formula  space group  system  functional  remark  result
aniline adsorbed on Si(100)-(2×1), with one Cl on each dimer atom  -  coverage 0.85 × 10¹⁴ cm⁻², molecular state  HSE06-D3//r²SCAN+rVV10  not checked against measurements  adsorbate binding energy E_b (more negative = stronger binding) -0.41 eV
gas-phase reaction H2O2 → 2 OH  -  -  rev-vdW-DF2//PBE0-D3(BJ)  not checked against measurements  ΔH_rxn at 298 K 242.7 kJ/mol
the reaction CH3C(O)2CHC(CH3)O* → acac* + O* on Mo(110)  -  acac: acetylacetonate  RPBE//rev-vdW-DF2  not checked against measurements  reaction energy E_rxn, non-interacting separate adsorbates -1.43 eV
pristine (0001) face of the α polymorph of Al2O3  -  ordered monolayer of the sulfonic acid C6H6O3S (R-SO3H → RSO3* + H*, R = phenyl, H* on a surface anion)  r²SCAN+rVV10 on rev-vdW-DF2 geometries  not checked against measurements; a small difference, which magnifies errors; at one density or more, includes a rearrangement of the surface  energy change per molecule added on taking the packing density from 3.41 to 5.11 per nm² (negative if energy is released) -2.4 eV
underdense amorphous InGaZnO4 of density 5.53 g/cm³  -  12 O atoms (those within 4 Å of the defect) at an O vacancy holding one H (charge +1; as H on metal; the missing O was bonded to 3 In and 1 Ga; nearest metals Ga at 1.9 Å, In at 2.5 Å, In at 2.5 Å, In at 2.6 Å and Ga at 3.3 Å)  DFT-r2SCAN  not checked against measurements; a learned potential made the glass; without the cell's charged background, about 0.2 eV higher per unit of positive charge  mean initial-state O 1s core-level shift (CLS) in binding energy vs. the same atoms without the defect 0.12 eV
reactant complex of the gas-phase reaction MoO2Br2 + cyclo[NHSiH2NHSiH2] → MoO2(cyclo[NSiH2NHSiH2])Br + HBr  -  singlet; second reactant: a molecular model of a silazane ring of two Si; surface modeled: silicon nitride  ωB97X-D3(BJ)  -  H–Br distance (bond formed in the reaction) 2.83 Å; bond order (Mayer) of the H–Br bond formed on going from reactants to products 0.00
one Na atom on free-standing monolayer 1H-MoS2 with one S vacancy in the upper face, at 4% biaxial tension  -  -  HSE06+rVV10 on r²SCAN+rVV10 geometries  not checked against measurements  permeation barrier through the sheet from the upper side, relative to the adsorption site where the atom lands 4.17 eV; crossing barrier from the lower face to the upper face, with the landed adatom as initial state 4.15 eV
amorphous In-Ga mixed oxide with a molar In-to-Ga ratio of 1:5  -  H atom (neighbours Ga at 1.75 Å (which has 3 O); nearest O at 2.58 and 2.80 Å; H at 0.936 Å) at an O vacancy holding two H (charge +1; as H2; the missing O was bonded to 1 In and 2 Ga; nearest metals Ga at 1.9 Å, Ga at 2.2 Å, In at 2.4 Å, Ga at 3.3 Å and Ga at 3.6 Å)  LAK on r²SCAN geometries  not checked against measurements; a learned potential made the glass; this form is never the stable one in HSE06  isotropic hyperfine coupling a_iso(¹H) 174 MHz; principal value of A(¹H) with the smallest magnitude 154 MHz; ¹H A-tensor principal value (middle by absolute value) 154 MHz; ¹H A-tensor principal value (largest by absolute value) 214 MHz
beta-N4Si3  P63/m  (O_N + V_N) complex, charge +1, spin 1/2, on the N site with 3 Si at a mean 1.73 Å and the N site with 3 Si at a mean 1.74 Å, about Cs symmetry, nucleus: N with 3 Si at 1.72 to 1.74 Å, 3.52 Å from the atom with the most spin, mean of 2 alike  DFT-HSE06  this charge is never the stable one  ¹⁴N principal hyperfine coupling constant (smallest in magnitude) 7.78 MHz; ¹⁴N A-tensor eigenvalue of intermediate magnitude 7.87 MHz; principal ¹⁴N hyperfine coupling constant of largest magnitude 13.9 MHz; part of the ¹⁴N hyperfine constant a_iso due to core-electron spin polarization -1.78 MHz
T-phase (P42/nmc) Hf0.5Zr0.5O2 (001) film with 6 layers of metal ions and vacuum on both sides  -  indexing cell: 3.6 × 3.6 × 5.2 Å, cation order: alternating Hf/Zr planes, H2O coverage: 1 per 26 Å² cell on each face  r²SCAN+rVV10  not checked against measurements; the film left that phase as it relaxed, and what it became depends on the search; sensitive to the arrangement of H  mean QTAIM charge of the cations in cation plane 1 from the surface with the higher vacuum level 2.65 e; mean QTAIM charge of the cations in cation plane 2 from the surface with the higher vacuum level 2.67 e; mean QTAIM charge of the cations in cation plane 3 from the surface with the higher vacuum level 2.67 e; mean QTAIM charge of the cations in cation plane 4 from the surface with the higher vacuum level 2.67 e; mean QTAIM charge of the cations in cation plane 5 from the surface with the higher vacuum level 2.67 e; mean QTAIM charge of the cations in cation plane 6 from the surface with the higher vacuum level 2.65 e
Mo substituting for one Nb atom at a depth of 2.2 Å in Nb(110)  -  -  BEEF-vdW on rescaled rev-vdW-DF2 geometries  the same calculation in rev-vdW-DF2 missed its lab check on pure metals  substitution energy E_sub (Mo on the Nb site, elemental solid reference states) -0.18 eV; energy of the impurity at this site relative to the same kind of site 4.6 Å deep (negative means more stable here) 0.08 eV
aminated monoclinic HfO2(001) with bridging NH2 at 3.8 per nm² and bridging OH at 3.8 per nm²  -  etch step *Hf + *NH2 + HCl(g) + H2O(g) → *Hf-Cl + H2O(g) + NH3(g) (HCl turning NH2 into NH3, with H2O as the proton's relay), 1.06 nm² supercell  HSE06-D3(BJ)//r²SCAN+rVV10  not checked against measurements; a barrierless path may exist; a lower path may exist; the barrier may be largely the molecule's release from another site; the surface is metastable, as it has a lower form  energy barrier from the adsorbed state 0.44 eV; TS energy relative to separated reactants -0.68 eV; barrier for the reverse step, starting from the adsorbed products 1.16 eV
pristine Cu(111)  -  ordered monolayer of the thiol C6H6S (R-SH → RS* + ½ H2, R = phenyl), coverage 5.21 molecules nm⁻², 2 per surface cell  BEEF-vdW on rev-vdW-DF2 geometries  not checked against measurements; without the metal adatoms that real thiolates bind  energy change per molecule on reaction of the gas with the uncoated surface (negative if energy is released) -0.52 eV
silicon nitride wet-etch step in which aqueous H3O⁺ breaks the Si-N bond of the model cluster SiF3-N(SiH3)2 by acid hydrolysis  -  microsolvated by 3 extra waters, 1 mol/L etchant, associative route  ωB97M-V/SMD//B3LYP-D4  this method missed its lab check  electronic energy change from the isolated reactants to intermediate 3 (adduct) -46.5 kJ/mol; E_elec rel. to isolated reactants (TS4, Si-N breaking) -27.8 kJ/mol; ΔE_elec of the product complex vs. separated reactants -59.5 kJ/mol
beta-CSi  -  Be_C center, charge-neutral, N↑ − N↓ = 2  HSE06 (partly with r²SCAN force constants) + T-matrix  not checked against measurements; leaves out scattering by the defect's spin or reorientation; from a small supercell, whose images affect the defect strongly  phonon-scattering resonance frequency f_res 4.5 THz
sinoite (N2OSi2)  -  Pt_i center  DD-RSH-CAM  -  nearest-neighbour distance d_NN of Pt (neighbour: N), charge +2 2.06 Å; nearest-neighbour distance d_NN of Pt (neighbour: N), charge +1 2.29 Å; nearest-neighbour distance d_NN of Pt (neighbour: N), charge 0 2.24 Å; nearest-neighbour distance d_NN of Pt (neighbour: Si), charge -2 2.39 Å; nearest-neighbour distance d_NN of Pt (neighbour: Si), charge -4 2.41 Å
polar orthorhombic (Pca21) ZrO2 with Y on 6.25% of the cation sites and Ta on 6.25% of the cation sites  -  (001) film at 0% biaxial strain, one quasi-random Zr28Y2Ta2O64 cell  r²SCAN+rVV10  -  volume per cation 34.02 Å³; average polar distortion amplitude per anion, measured from the fluorite positions 0.285 Å; σ_in-plane, mean (+ tensile, − compressive) 0.0 GPa
bare Pt(111) surface  -  reaction MoCl5 → MoCl4* + Cl* at a full inhibitor layer of trimethoxy(propyl)silane (bound by Si(nPr)(OMe)3 → SiC6H15O3* + ½ H2; 1.8 per nm²), 10 Pa gas pressure, 1.67 nm² cell  transition-state theory on rev-vdW-DF2//r²SCAN+rVV10  not checked against measurements; from a constrained structure, not a true saddle; its electronic state is in doubt; the inhibitors move aside, over an unknown barrier; the rate leaves out the wait in a deeper state, so may be far too fast; the top may be a constrained point on the way into the layer; with estimated vibrations  log10 of the back-reaction rate constant in s⁻¹ at 400 °C 5.7
gas-phase dissociative ionization e⁻ + SiMe(OH)2 → SiMe(OH)⁺ + OH + 2 e⁻  -  -  CCSD(T)//ωB97X-D3(BJ)  not checked against measurements  minimum energy thermochemically required for the reaction at 0 K 12.14 eV
carbon adatom layer on the silicon-terminated Mo5Si3(110) surface  -  supercell area of 1.01 nm²  optB88-vdW//rev-vdW-DF2  not checked against measurements; the surface itself rearranges; lies above a mixture of thinner and denser layers in rev-vdW-DF2  integral formation energy per adsorbate at 6.0 nm⁻², CH4(g)/H2(g) references 2.28 eV
zinc-blende BP  F-43m  Cr on B's site, charge +1, 2 unpaired electrons  HSE06 (partly with r²SCAN force constants) + T-matrix  not checked against measurements; leaves out scattering by the defect's spin or reorientation; from a small supercell, whose images affect the defect strongly  phonon-scattering resonance frequency f_res 3.7 THz
SiO2/Si(001) interface  -  Si dangling bond (backed by three Si, a model of the Pb1 centre) near the interface, 0.6 Å into the Si from interface 2, total charge 0, reaction: Si-H + NH3 → Si-NH2 + H2  DFT-r2SCAN  one path at one site in one model; an end point may not be fully relaxed; more than one step, with one saddle converged; not checked against measurements  E(TS) w.r.t. isolated passivated site (q = 0) + gas-phase NH3 1.74 eV
4-atom aluminum nucleus on the clean ZrN(100) surface  -  unreacted with the surface  r²SCAN+rVV10  this method missed its lab check  energy of the heaped or upright form less the flat-lying form 1.05 eV
4-layer stack of WSi2N4 in AbBcBbA BcCaCcB AbBcBbA BcCaCcB stacking  -  stacking listed bottom to top, anions in uppercase  rev-vdW-DF2 with spin-orbit coupling  not checked against measurements  mean electrostatic potential at the atomic positions in layer 2 referenced to that in layer 1 (bottom layer counted first) 137.3 mV; mean electrostatic potential at the atomic positions in layer 3 referenced to that in layer 2 (bottom layer counted first) -133.0 mV; mean electrostatic potential at the atomic positions in layer 4 referenced to that in layer 3 (bottom layer counted first) 132.3 mV